Calculated properties

We ran DFT-PBEsol on the (100) surface of CrRh3 (I4/mmm) (5.6 Å film) and found that its surface energy is 2.8 J/m².
We ran DFT-r2SCAN on Ir_{Pt} in ZrPt2Ag (I4/mmm, tetragonal) (1 of 16 replaced) and found that its energy of substitution is 0.7 eV.
We ran SG4 on half-Heusler TaIrGe and found that its one-third of the trace of the high-frequency dielectric tensor is 18.15, its mean long-wavelength refractive index is 4.260 and its signed birefringence (nε − nω) is 0.000.
When Ca2ZrO4 (Pbam, orthorhombic) is calculated with DFT-HSE06, the a-axis length is 5.711 Å, the cell length b is 9.878 Å, the c-axis lattice parameter is 3.281 Å, the density is 4.223 g/cm3, the mean nearest-neighbor separation is 2.171 Å and the shortest interatomic distance is 2.068 Å.
We ran DFT-r2SCAN on the (11-20) CoCuIn3 surface (P3m1, trigonal) (8.8 Å slab) and found that its near-Fermi-level density of states (DOS, window half-width ≈ 0.2 eV) is 0.529 states/eV per atom.
When TiBr2Cl (Ama2, orthorhombic) is calculated with r2SCAN+D3(BJ) (remark: doubtful), the spin polarisation near the Fermi level is 25.20 %.
We ran DFT (LDA) on GaAlNAs (Cm) and found that its near-Fermi-level density of states (DOS, window half-width ≈ 0.4 eV) is 0.074 states/eV per atom.
When a nanosheet of VMoNbS6 (Cm, monoclinic) (1-layer-thick film) is calculated with r2SCAN+D3(BJ), the cleavage energy Ecl is 0.5 J/m².
We ran r2SCAN+D3(BJ)-ATM on Si_{P} in SrTiP2O8 (C2/c, monoclinic) (1 of 8 replaced) and found that its total magnetization of the cell is 1 μ_B and its largest local spin magnetic moment μ_spin is 0.659 μ_B.
We ran PET-OMat-S+D3(BJ) (machine-learned potential) on neutral Vac_{I} (3-fold site) in EuI2 (Pbca, orthorhombic) (iodine-rich, 24 atoms/cell) and found that its energy of formation is 3.8 eV.
When neutral Vac_{Cd} (site 2 of 2) in CdBiSb (P1, triclinic) (simulation box of 36 atoms) is calculated with DFT-PBEsol, the near-Fermi-level density of states (DOS, window half-width ≈ 0.4 eV) is 0.429 states/eV per atom.
We ran ωB97X on Ca2MoO5 (I4mm, tetragonal) and found that its median optical transition energy is 14.63 eV.
We ran HSE03 on AgAu3In8 (P422) and found that its energy relative to the composition-weighted average of AgIn2 and AuIn2 in their I4/mcm forms is -4.443 meV per atom.
We ran HISS on cubic CaSiO3 perovskite and found that its computed largest spacing between adjacent energy levels near the Fermi level is 7.323 eV and its computed energy gap between occupied and unoccupied states is 7.323 eV.
When Pd_{Ir} in Cs2KIrBr6 (Fm-3m, cubic) (1 of 4 replaced) is calculated with SCAN0, the total magnetization of the cell is 1 μ_B and the largest local spin magnetic moment μ_spin is 0.582 μ_B.
We ran DFT (LDA) on the (110) surface of Li2ZnSi (F-43m) (8.5 Å film) and found that its work function Φ is 3.2 eV.